At the r2SCAN+rVV10//rev-vdW-DF2 level, the reaction Ru(chd)(CO)3* + O* → Ru(cyclo[CH2CHCHCHCHCH])(CO)3* + OH* on Ru(0001) (chd: 1,3-cyclohexadiene) (remark: the same calculation in rev-vdW-DF2 missed its lab check) shows an activation barrier from the separately adsorbed reactants of 1.84 eV. At the rev-vdW-DF2 level, the reaction Mo(PhMe)2* + O* → Mo(PhMe)* + cyclo[C(CH3)(O)CHCHCHCHCH]* on Mo(110) (remark: this method missed its lab check; the path may rise further; only an estimate, as no saddle converged) shows an activation barrier from the separately adsorbed reactants of 1.21 eV.